First-principles data

[rigid-ion Morse (force field)] MgZn7O8 (#156), +3% biaxial strain in the (0001) plane: energy difference ΔE with respect to the unstrained lattice = 9.015 meV atom⁻¹, avg. in-plane stress (+ = tension) = 3.106 GPa
[RPA@r²SCAN] tetragonal KN3 (I4/mcm) (remark: doubtful: it includes the strain energy of another functional's geometry): formation energy per atom = -0.03 eV per atom; vs expt.: formation enthalpy = -0.33 kcal/mol
[optB88-vdW] Na3Ag2AuC6 (C2/m): volume per atom = 18.2 Å³ per atom
[DFT (r2SCAN)] HfPtPd2 (P4/mmm): elastic stiffness coefficient c13 = 160.3 GPa, elastic stiffness coefficient c33 = 313.8 GPa, elastic stiffness coefficient c44 = 118.8 GPa, Poisson's ratio from the Hill-averaged bulk and shear moduli = 0.300, polycrystalline P-wave velocity = 4.782 km/s, polycrystalline transverse sound velocity = 2.557 km/s
[DFT (r2SCAN)] InB4PSbAs3 (#1): static k value = 12.4
[BLYP] BaLaPt2Zn2 (P-3m1): volume per atom = 26.1 Å³ per atom
[DFT-PBEsol] Ga3AlAs2Sb2 (#25) (remark: without LO-TO splitting): top zone-centre optical mode = 345 1/cm
[hybrid DFT (HSE06)] Sr2SnPbSi (#6), +2.4% biaxial strain in the (010) plane, other dimensions held (remark: without LO-TO splitting): top zone-centre optical mode = 272 1/cm
[HISS] TaMo5 (#65): density of states within about 0.2 eV of the Fermi energy = 0.364 states/eV per atom
[SevenNet-0 (machine-learned potential)] Ba2AlNbO6 (#225) (remark: without LO-TO splitting): top zone-centre optical mode = 727 1/cm
[DFT-PBEsol] AgAlSiS4 (#82): lowest q = 0 optical phonon frequency ν_opt (minus sign if imaginary) = 64.92 1/cm, mean clamped-ion dielectric constant = 5.700, directionally averaged long-wavelength refractive index = 2.388, optical birefringence (extraordinary minus ordinary) = 0.000
[r²SCAN0] SrAlGaB2O7 (R3), +3% biaxial strain in the (0001) plane, other dimensions held: calculated minimum direct band gap = 7.024 eV, energy difference ΔE with respect to the unstrained lattice = 19.23 meV atom⁻¹, avg. in-plane stress (+ = tension) = 6.903 GPa
[optB88-vdW] LaRuZn (#187): density of states within about 0.2 eV of the Fermi energy = 0.622 states/eV per atom
[SevenNet-l3i5 (machine-learned potential)] SrZrF6 (Fm-3m): volume per atom = 22.3 Å³ per atom
[DFT (r2SCAN)] BaNiF6 (#166): calculated band-gap energy = 2.20 eV
[MACE-MPA-0 (machine-learned potential)] SrMgCu2 (#166) (remark: without LO-TO splitting): top zone-centre optical mode = 275 1/cm